Calculated properties

rhombohedral As2Na3Rb3 (space group R-3m, No. 166) | GGA-PBEsol | compression modulus: 12 GPa
rhombohedral Hf2MoS6 (space group R-3, No. 148) | rVV10 | magnetic moment: 0.22 μB per atom